First-principles data

Within RPBE//r2SCAN+rVV10, the reaction GaCl(g) → GaCl* (adsorption of a growth species) on clean GaP(110) (1.25 nm² cell) (remark: not checked against measurements) is found to have an E_ad (negative if bound) of -0.51 eV.